{"compound": "KAuC2", "space_group": "P42/mmc", "system": "-2.4% biaxial strain in the (001) plane", "method": "r²SCAN+rVV10", "computed direct gap Eg,dir [eV]": 1.907}
{"compound": "MgSnS3", "space_group": "R-3", "method": "HSE06+D3(BJ)", "computed direct gap Eg,dir [eV]": 2.737, "harmonic mean of the directional hole effective masses [m_e]": 0.752}
{"compound": "ZnAlBSe4", "space_group": "I-4", "method": "B1WC", "computed direct gap Eg,dir [eV]": 3.389}
{"compound": "tetragonal BeZnS2", "space_group": "P-4m2, tetragonal", "method": "HSE06+D3(BJ)", "computed direct gap Eg,dir [eV]": 4.166}